Simulation summary

interstitial H near the orthorhombic Hf0.5Zr0.5O2(100)/amorphous Al2O3 interface (2.5 Å into the amorphous Al2O3 from interface 2, bonded to 1 O at charge +1, bonded to 2 Al at charge -1, Fermi level at the VBM of orthorhombic Hf0.5Zr0.5O2, against H2 molecules) was studied in HISS (remark: one site in one model; not checked against measurements), where its ΔHf (q = +1) equals -4.00 eV, its ΔHf (q = 0) equals 2.79 eV and its ΔHf (q = -1) equals 5.19 eV. An O atom (bonded to 3 In and 1 Ga; 3.35 Å from the defect) at an O vacancy holding two H (charge +2; as one H on metal and a hydroxyl; the missing O was bonded to 3 In and 1 Zn; nearest metals In at 1.9 Å, In at 2.3 Å, Zn at 2.6 Å, In at 2.8 Å and In at 3.4 Å) in non-crystalline In–Ga–Zn oxide with [In]:[Ga]:[Zn] = 10:1:1 was studied in r2SCAN (remark: such values missed their lab check; a learned potential made the glass), where its nuclear quadrupole coupling constant C_Q of ¹⁷O equals 2.15 MHz and its asymmetry parameter of the nuclear quadrupole interaction equals 0.55. In2 Pd1 Sr1 [Cmcm] (structure optimized with r2SCAN, axes chosen so that b > c > a) was studied in r2SCAN with spin–orbit coupling + Boltzmann transport with a constant mean free path (remark: the same calculation in r2SCAN missed its lab check), where its apparent Hall density at T = 295 K based on the magnitude of the average RH equals 5.46 ×10²² cm⁻³ and its μH/λ at 295 K (mean free path λ in nm) equals 0.607 cm²/Vs. the reaction Rh(CH2CHCH2)(CO)2* → Rh(CH2CHCH)(CO)2* + H* on Rh(211) was studied in harmonic transition-state theory on RPBE//rev-vdW-DF2, where its log10 of the forward rate constant in s⁻¹ at 200 °C equals 9.0, its log10 of the forward rate constant in s⁻¹ at 300 °C equals 9.7, its log10 of the forward rate constant in s⁻¹ at 400 °C equals 10.2, its 300 °C reverse rate constant per site at unit coverages, log10(k/s⁻¹) equals 8.6 and its log10 of the reaction probability per gas-surface collision at 300 °C equals 0.0. the H2O/2OH defect from one additional water molecule in amorphous In-Ga-Zn-O (cation composition 2:3:1) (at a site beside a void where it rests at charge 0 as two hydroxyls, with O bonded to Ga at 1.93 Å, In at 2.21 Å, and O bonded to Zn at 2.04 Å, In at 2.19 Å, Fermi level at the conduction band minimum, against water vapour) was studied in HSE06 (relaxed in HSE06) (remark: a learned potential made the glass; not checked against measurements, and a related check on crystals missed; without dispersion; one site in one model), where its charged-state formation energy (q = 0) equals -1.57 eV. the gas-phase silylation Ir(CH2CHCH2)(CO)3 + Si2H6 → Ir(SiH3)(CO)3 + SiH3CH2CHCH2 was studied in r2SCAN-D4//ωB97X-D3(BJ) (remark: not checked against measurements; DFT didn't confirm the whole path; part of the path wasn't followed, so the barrier may be higher), where its relative enthalpy ΔH of the singlet TS in step 2 of 2 at 298 K (separated reactants as zero) equals 73.0 kJ mol⁻¹. an Ir adatom on Ru(10-10) was studied in transition-state theory on r2SCAN+rVV10 with PBEsol's prefactor (remark: this method missed its lab check on barriers; the slab's magnetism may be an artefact; the prefactor is assumed, and may be tenfold off), where its rate constant kex(25 °C) per path for exchange with a surface atom equals 1e-17 s⁻¹, its rate constant kex(100 °C) per path for exchange with a surface atom equals 1.1e-11 s⁻¹, its rate constant kex(250 °C) per path for exchange with a surface atom equals 7.6e-05 s⁻¹ and its rate constant kex(400 °C) per path for exchange with a surface atom equals 0.48 s⁻¹. Within ωB97X-D3(BJ), gaseous Ta(NH2)4 (name: tetraamidotantalum) is found to have a Hirshfeld charge on Ta of 0.65 e, a Hirshfeld fragment charge of each amide (NH2) ligand of -0.16 e, a Hirshfeld spin population on the Ta atom of 0.80 and a net Hirshfeld spin per NH2 fragment of 0.05. Within optB86b-vdW, a bilayer of α-In2Se3 (fourfold side down) in AbBcA CbBaC stacking (stacking listed bottom to top, anions in uppercase) (remark: not checked against measurements; rough, as the gap is nearly or fully closed; a layer's own planes slip at some shifts, so it may keep its form only by symmetry) is found to have a potential step ΔV (upper minus lower vacuum) of -1944.3 mV, an interlayer shear mode (SM) frequency for rigid layers of 12.8 cm⁻¹ and a rigid-layer breathing mode frequency of 21.8 cm⁻¹. Within r2SCAN, an interstitial Ti atom in zirconium mononitride [Fm-3m] (remark: not checked against measurements) is found to have a heat of solution of Ti from bulk titanium of 8.25 eV. bare m-HfO2(-111) with adsorbed HCOOH (0.76 intact molecules per nm²) was studied in r2SCAN+rVV10 (remark: at best metastable, as a reacted form is lower in r2SCAN+rVV10), where its shortest bond from adsorbate O to surface Hf equals 2.11 Å, its shortest bond from adsorbate C to surface O equals 1.39 Å, its largest C-O bond length change upon adsorption equals 0.192 Å, its largest O-H bond length change upon adsorption equals -0.006 Å and its largest C-H bond length change upon adsorption equals -0.003 Å. An O atom (bonded to 1 In and 3 Zn; 3.22 Å from the defect) at an O vacancy holding one H (charge +1; as H on metal; the missing O was bonded to 1 In, 1 Ga and 1 Zn; nearest metals Ga at 1.8 Å, In at 2.0 Å, Zn at 2.8 Å, In at 3.4 Å and Zn at 3.7 Å) in amorphous In-Ga-Zn oxide (In:Ga:Zn = 5:1:6) was studied in r2SCAN (remark: not checked against measurements; a learned potential made the glass; without the cell's charged background, about 0.2 eV higher per unit of positive charge; with the core hole its sign may differ), where its O 1s binding energy shift without final-state effects, relative to the O average in the defect-free film equals 0.47 eV and its change in the atom's initial-state O 1s binding energy on introducing the defect equals 0.13 eV.